Computed values

Within DFT (PBE), MnFe6Co in P4/mmm (remark: without LO-TO splitting) is found to have an ω$_{max}$(Γ) of 319 cm^-1.